Calculated properties

Compound & System & Functional & Remark & Change in the electrostatic potential rise from the vacuum below to the vacuum above [mV] & 2D ferroelectric polarization (half the magnitude of the out-of-plane dipole change per area on switching) [pC/m] \\
\hline
bilayer of MoSiGeN4 (N-Si-N-Mo-N-Ge-N from the bottom) on MoSi2N4 sliding from AbBcBbA BaAcAaB to AbBcBbA CbBaBbC stacking & anion positions in capital letters, lowest plane first, strained to remove the lattice mismatch & HSE06-D3(BJ) on r²SCAN+rVV10 geometries & not checked against measurements & -0.8 & 0.003 \\
bilayer of WSiGeN4 (N-Si-N-W-N-Ge-N from the bottom) on WSi2N4 sliding from AbBcBbA BcCaCcB to AbBcBbA CaAbAaC stacking & anion positions in capital letters, lowest plane first, strained to remove the lattice mismatch & HSE06-D3(BJ) on r²SCAN+rVV10 geometries & not checked against measurements & -277.6 & 1.229 \\